anisotropic Eliashberg theory in r2SCAN run on Ti3PN in Cmcm finished: superconducting temperature by anisotropic Eliashberg theory in r2SCAN, with any correction for spin-orbit coupling = 0.0 K
r2SCAN run on SrHfO3 in Pnma, (001) surface finished: surface energy = 1.43 J/m²
r2SCAN+rVV10 run on Cs2BaBr4 in I-42d finished: bulk modulus = 21 GPa
r2SCAN+rVV10 run on MnSn4 (116) in I4/mmm finished: surface energy = 0.81 J/m²
r2SCAN run on SnV6O12 (0001) in R-3 finished: work function = 4.97 eV
HSE06 run on La7Ta3W4O30 in P-1, metal: Al finished: reduction limit against Al = 1.12 V, capacity for Al of the first step of reduction = 118 mAh/g
r2SCAN run on Sc5SbS4 in Immm finished: root-mean-square Fermi velocity = 5.65 10⁵ m/s, plasma frequency along a = 4.88 eV, plasma frequency along b = 5.34 eV, plasma frequency along c = 3.52 eV
r2SCAN run on Sc2Ni2Tl in P4/mbm finished: shear modulus = 46 GPa, Young's modulus = 120 GPa